Calculated properties

Task: estimate the scalar-relativistic r²SCAN result for a neutral Na atom interacting with a neutral Cd atom in vacuum (lowest electronic state found, positive if the Cd end is positive).
Answer: dipole at 0.2 Å internuclear separation -1.53 D, dipole at 0.25 Å internuclear separation -2.29 D, dipole at 0.3 Å internuclear separation -2.93 D, dipole at 0.35 Å internuclear separation -3.70 D, dipole at 0.4 Å internuclear separation -0.06 D and dipole at 0.45 Å internuclear separation 0.71 D

Q: What does scalar-relativistic r²SCAN give for an isolated pair of neutral Cr and Pd atoms (lowest electronic state found, positive if the Pd end is positive)?
A: The dipole at 0.25 Å internuclear separation is -0.11 D, the dipole at 0.3 Å internuclear separation is 0.53 D, the dipole at 0.35 Å internuclear separation is 1.05 D, the dipole at 0.4 Å internuclear separation is 1.13 D, the dipole at 0.45 Å internuclear separation is 1.35 D and the dipole at 0.5 Å internuclear separation is -1.32 D.

Q: What does rev-vdW-DF2 give for gaseous Fe(PH3)(CO)4 (from the crystal with space group Cc, 2 formula units per primitive cell)?
A: The magnitude of the molecular dipole is 4.02 D, the lowest ω$_{harm}$ is 33 cm⁻¹, the average Fe-C bond distance is 1.779 Å and the average Fe-P bond distance is 2.199 Å.

Task: estimate the ωB97X-D3(BJ) result for gaseous In(CH3O)(CH3)2.
Answer: electric dipole magnitude 2.41 D

Q: What does scalar-relativistic r²SCAN give for a neutral H atom interacting with a neutral Br atom in vacuum (lowest electronic state found, positive if the Br end is positive)?
A: The dipole at 0.6 Å internuclear separation is -0.69 D, the dipole at 0.7 Å internuclear separation is -0.71 D, the dipole at 0.8 Å internuclear separation is -0.70 D, the dipole at 0.9 Å internuclear separation is -0.68 D, the dipole at 1 Å internuclear separation is -0.68 D and the dipole at 1.1 Å internuclear separation is -0.70 D.

Q: What does PBE0-D3(BJ) give for gaseous NbO(OMe)3?
A: The dipole moment of the molecule, μ is 0.75 D, the HOMO level is -8.10 eV, the calculated E$_{LUMO}$ − E$_{HOMO}$ is 7.73 eV, the zero point energy is 336.6 kJ mol⁻¹, the standard-state entropy at 298 K is 462 J/(mol K) and the harmonic frequency of the strongest IR band is 1155 cm⁻¹.

Q: What does ωB97M-V without VV10//ωB97X-D3(BJ) give for gaseous SiMeCl3 (name: trichloro(methyl)silane)?
A: The permanent dipole moment (PDM) is 1.90 D.

Task: estimate the scalar-relativistic r²SCAN result for a neutral Ga atom interacting with a neutral Pt atom in vacuum (lowest electronic state found, positive if the Pt end is positive).
Answer: dipole at 0.35 Å internuclear separation -1.08 D, dipole at 0.4 Å internuclear separation -1.80 D, dipole at 0.45 Å internuclear separation -2.95 D, dipole at 0.5 Å internuclear separation -2.95 D, dipole at 0.6 Å internuclear separation -2.43 D and dipole at 0.7 Å internuclear separation -1.75 D

Q: What does scalar-relativistic r²SCAN give for a neutral He atom interacting with a neutral Cl atom in vacuum (lowest electronic state found, positive if the Cl end is positive)?
A: The dipole at 1.2 Å internuclear separation is -1.59 D, the dipole at 1.3 Å internuclear separation is -1.38 D, the dipole at 1.4 Å internuclear separation is -1.19 D, the dipole at 1.5 Å internuclear separation is -1.02 D, the dipole at 1.6 Å internuclear separation is -0.86 D and the dipole at 1.8 Å internuclear separation is -0.58 D.

Q: What does PBE0-D3(BJ) give for gaseous Ta(NEt)H3?
A: The dipole moment of the molecule, μ is 0.29 D, the HOMO level is -7.75 eV, the calculated E$_{LUMO}$ − E$_{HOMO}$ is 5.93 eV, the zero point energy is 237.7 kJ mol⁻¹, the standard-state entropy at 298 K is 348 J/(mol K) and the harmonic frequency of the strongest IR band is 1826 cm⁻¹.

Q: What does scalar-relativistic r²SCAN give for an isolated pair of neutral Hf and Pt atoms (lowest electronic state found, positive if the Pt end is positive)?
A: The dipole at 1.6 Å internuclear separation is -0.48 D, the dipole at 1.8 Å internuclear separation is -1.17 D and the dipole at 2 Å internuclear separation is -1.89 D.

Q: What does scalar-relativistic r²SCAN give for an isolated pair of neutral S and Ar atoms (lowest electronic state found, positive if the Ar end is positive)?
A: The dipole at 1.6 Å internuclear separation is 3.13 D, the dipole at 1.8 Å internuclear separation is 3.16 D, the dipole at 2 Å internuclear separation is 2.97 D, the dipole at 2.2 Å internuclear separation is 2.63 D, the dipole at 2.4 Å internuclear separation is 1.27 D and the dipole at 2.6 Å internuclear separation is 0.89 D.